Computed values

Crystal & Space group & Case & Functional & Remark & Result \\
\hline
Rb2PdO2 & Cmc21 & (010) surface, 5.6 Å film & HSE06 & - & calculated direct band gap 1.571 eV \\
half-Heusler HfRhAs & F-43m & (110) surface, 10.6 Å film & HSE06 & - & calculated direct band gap 0.190 eV \\
Zn₂SnMgO₄ & Cm & - & HSE06 & - & calculated direct band gap 2.664 eV \\
TlCaTeI & R3m & nanosheet, 1 monolayer & rVV10 & - & calculated direct band gap 2.303 eV \\
ordered InTe₀.₅S₀.₅ & R3m & nanosheet, 1 monolayer & r²SCAN+D3(BJ) & - & calculated direct band gap 1.280 eV \\
AlAuClBr₃ & P1 & nanosheet, 2 monolayers & TASK & - & calculated direct band gap 4.096 eV \\
PbFCl-type BaFI & - & (100) face, 6.9 Å thick film & BLYP & - & calculated direct band gap 3.122 eV \\
Cd2ZnTe3 & C2 & - & HSE06 & - & calculated direct band gap 1.650 eV \\
PdRb₂H₄ & P4₂/mnm & (100) face, 8.7 Å thick film & BEEF-vdW & - & calculated direct band gap 2.663 eV \\
SrGeF & - & (11-20) film, about 8 Å thick (on the ordered crystal's own axes), with Si for the outermost Ge & HSE06 & doubtful & calculated direct band gap 0.813 eV \\
TlSbTeO₆ & P312 & - & PBEsol & - & calculated direct band gap 1.836 eV \\
perovskite GaYO₃ & Pnma & (001) face, 10.5 Å thick film & HSE06 & - & calculated direct band gap 4.366 eV \\
Ca₄GeS₅ & I4 & (100) face, 17.7 Å thick film & r2SCAN & - & calculated direct band gap 2.744 eV \\
ordered Mg₀.₇₅Zn₀.₂₅O & Cm & (010) face, 6.6 Å thick film & HSE06 & - & calculated direct band gap 4.107 eV \\
Pb₂OF₂ & P4₂/nmc & - & r2SCAN & - & calculated direct band gap 3.501 eV \\
MgCd2SSe2 & Cmc21 & (100) surface, 6.3 Å film & PBEsol & - & calculated direct band gap 2.305 eV \\
PoGa₂Se₄ & I4/m & - & TASK & - & calculated direct band gap 2.661 eV \\
Ti2Fe3Sb2 & R3m & (11-20) surface, 10.4 Å film & HSE06 & - & calculated direct band gap 0.569 eV \\
BaCaTe4 & P4/nbm & - & r²SCAN+D3(BJ)-ATM & - & calculated direct band gap 1.242 eV \\
In₂SrI₄ & C2/m & (110) face, 13.3 Å thick film & HSE06 & - & calculated direct band gap 3.396 eV \\
VCsCl₆ & C2/m & (010) face, 10.3 Å thick film & r2SCAN & - & calculated direct band gap 1.034 eV \\
CdHg4Se2Te3 & I-4m2 & (100) surface, 9.0 Å film & HSE06 & - & calculated direct band gap 1.264 eV \\
BiScSb₂Se₆ & Cm & - & HSE06+D3 & - & calculated direct band gap 1.339 eV; directional harmonic mean hole mass ⟨1/mh*⟩⁻¹ 0.507 m_0 \\
RbHgF2Br & P21/m & (010) surface, 9.7 Å film & HSE12s & - & calculated direct band gap 4.130 eV \\